DFT results

r²SCAN on HSE06 geometries run on 4H-silicon carbide [P6_3mc], complex formed by a scandium-on-silicon substitution and a carbon self-interstitial, 4H polytype, charge -2, spin 1/2, on the quasi-cubic site of Si, about Cs symmetry, nucleus: C with 4 Si at 1.87 to 1.90 Å, 3.04 Å from the atom with the most spin, mean of 2 alike (remark: in a test radical the isotropic part was over 25% off the all-electron value) finished: isotropic ¹³C hyperfine coupling a = 21.3 MHz, axial ¹³C hyperfine coupling b (A∥ = a + 2b) = 1.15 MHz